Simulation summary

The reaction O-H* + HfCpCl3 → O-Hf(C5H5)Cl2* + HCl (HfCpCl3 = trichloro(cyclopentadienyl)hafnium) on amorphous SiO₂ with a methylated surface, used as a model of SiOCH, having 2.8 Si-CH₃ and 1.4 OH per square nanometer (cell footprint 1.45 nm², gas pressure set to 10 Pa) was studied in transition-state theory on HSE06-D3(BJ)//r2SCAN+rVV10 (remark: not checked against measurements; one patch of a glass that a learned potential made; the slab may have a lower form), where its Arrhenius activation energy for desorption of the gaseous product at 250 °C equals 0.26 eV and its log10 of the desorption rate constant of the gaseous product in s⁻¹ at 250 °C equals 12.3.